Simulation summary

Compound; Space group; Case; experiment; Method; Remark; Result
hexagonal ordered W0.5Mo0.5S2; P-6m2, hexagonal; (0001)-plane biaxial strain: +1.5%; -; PBE+D3(BJ); without LO-TO splitting; highest zone-center phonon frequency 460 cm⁻¹
monoclinic ordered W0.75Mo0.25TiSi2; Pm, monoclinic; -; -; DFT-r2SCAN; -; volume 14.3 Å³ per atom
willemite-II silicon nitride; -; -; Si3N4 (γ, spinel, Fd-3m): band gap = 5.05 eV; PBE+D3(BJ); -; computed smallest direct gap 4.237 eV
tetragonal ordered In0.75Ga0.25P; I-42m, tetragonal; fixed In3GaSe4 cell; -; DFT-PBEsol; -; density of states within about 0.2 eV of the Fermi level 0.844 states/eV per atom
monoclinic ordered Sn0.5Si0.5O2; P21, monoclinic; +2.4% strain applied along the [100] axis; -; AM05; -; computed smallest direct gap 2.613 eV
MoVS4; P-6m2; +2% uniaxial strain along [1-100]; -; PBE+D3(BJ); -; "density of states within about 0.2 eV of the Fermi level 0.304 states/eV per atom; spin polarisation near the Fermi level -41.68 %; largest spin moment on one atom 0.716 μB; energy relative to the unstrained cell 3.879 meV/atom; uniaxial stress, positive in tension 3.753 GPa"
tetragonal ordered CdS0.4Se0.4Te0.2; I-4m2, tetragonal; (100) biaxial strain, ε_∥ = +1.5%, ε_⊥ = 0; -; DFT-PBEsol; -; "mean distance to the nearest neighbour 2.624 Å; shortest distance from S to its first shell of neighbours 2.574 Å; longest distance from S to its first shell of neighbours 2.587 Å"
alpha-quartz SiO2; P3221; -; -; PW91; doubtful; hole mass (harmonic mean over directions) 3.681 m_e
orthorhombic CrFeAs2; Pmc21, orthorhombic; -; -; SCAN; -; net magnetic moment 0.94 μB per atom
cubic perovskite rubidium manganese fluoride; Pm-3m, cubic; -; -; DFT-PBE; -; largest spin moment on one atom 4.457 μB
FeCoGa2; P4/mmm; -3.6% uniaxial strain along [110]; -; DFT-PBEsol; -; volume 11.4 Å³ per atom
orthorhombic BiVN2F2; Cmmm, orthorhombic; -; -; DFT (LDA); -; "density of states within about 0.2 eV of the Fermi level 0.475 states/eV per atom; spin polarisation near the Fermi level 40.88 %; largest spin moment on one atom 0.946 μB"
W3MoS8; P-6m2; -; -; PBE+D3(BJ); without LO-TO splitting; highest zone-center phonon frequency 467 cm⁻¹
tetragonal copper indium oxide; P4mm, tetragonal; -; -; PBE+D3(BJ); -; formation energy -0.74 eV per atom
tetragonal ordered Al0.5In0.5N; P4/nmm, tetragonal; -; -; DFT-PBE; -; volume 11.0 Å³ per atom
trigonal ordered InP0.5As0.5; P3m1, trigonal; -; -; r2SCANh; -; computed smallest direct gap 0.774 eV